Computed values

With GGA-PBE, we obtain for Ge3SSeTe in Cm a shortest distance between two atoms of 2.492 Å. With GFN1-xTB (tight binding), we obtain for Ge5Si in Cm a calculated widest gap near the Fermi level of 0.255 eV and a calculated gap between filled and empty levels of 0.255 eV. With PET-OMat-S (machine-learned potential), we obtain for Al₂NiCo in P2₁ a volume of 12.2 Å³/atom. With PET-OMat-S+D3(BJ) (machine-learned potential), we obtain for a nanosheet of Sn₃S₂Se₄ in C2/m (2 monolayers) a cleavage energy of 0.37 J/m2. Calculations on Pb₂SnCGe₂ in I4̄m2 with rev-vdW-DF2 yield a density of states within about 0.2 eV of the Fermi level of 0.273 states/eV per atom. Calculations on S substituting for Cl in H6AlO4Cl in C2/c (1 in 4) with GGA-PBEsol yield a net spin moment of the cell of 1 μB and a largest spin moment on one atom of 0.507 μB. Calculations on the (101) face of Bi₂O₂S (bismuth oxysulphide) in I4/mmm (3.7 Å thick layer) with GGA-PBE yield a mean distance to the nearest neighbour of 2.280 Å, a distance between the film's outermost nuclei of 2.009 Å and a shortest distance between two atoms of 2.132 Å. With WC, we obtain for Cd₂Zn₂Se₂STe in Pmm2 (remark: doubtful: it includes the strain energy of another functional's geometry) a formation energy of -0.52 eV/atom. With r2SCAN+D3(BJ)-ATM, we obtain for a nanosheet of ordered W₀.₅Mo₀.₅Se₂ in Pmmn (1L) a cleavage energy of 0.32 J/m2. Calculations on Se incorporated on the N sublattice (SeN) (site 5 of 6) in Al₂Ga₃InN₆ in P3m1 (on 1 of 18 sublattice sites) with LDA (remark: doubtful) yield a net spin moment of the cell of 0.109 μB and a largest spin moment on one atom of 0.016 μB. With HSE06@PBE, we obtain for the (100) face of polar orthorhombic hafnium(IV) oxide in Pca2₁ (5.2 Å thick layer) a calculated smallest direct gap of 5.914 eV. In experiments on bulk HfO2 (phase not stated), the smallest direct gap is 5.9 eV. With GGA-PBE, we obtain for CuAgLi₄Sb₂ in R3m a lowest optical phonon at the zone centre (negative if imaginary) of 45.09 cm⁻¹.